{"compound": "hydrogen-covered silicon (001)-2×1 surface with a single subsurface phosphorus atom immediately under the reacting site", "system": "reaction SiH2(g) + H* → SiH3* (insertion in a surface bond) at a surface Si atom, 2.36 nm² cell", "method": "HSE06-D3(BJ)//r²SCAN+rVV10", "remark": "not checked against measurements; a structure isn't fully relaxed; its electronic state is in doubt", "reaction energy (from the separated reactants to the product) [eV]": -3.02}
{"compound": "gas-phase reaction PdCp(allyl) → PdCp + allyl", "method": "a collision-limit estimate on ωB97M-V//PBE0-D3(BJ)", "remark": "not checked against measurements; unsure, as CCSD(T) disagrees; a structure keeps a stray imaginary mode", "log10 of an upper bound on the high-pressure rate constant in s⁻¹ (200 °C)": -10.7, "log10 of an upper bound on the high-pressure rate constant in s⁻¹ (300 °C)": -5.3, "log10 of an upper bound on the high-pressure rate constant in s⁻¹ (400 °C)": -1.6}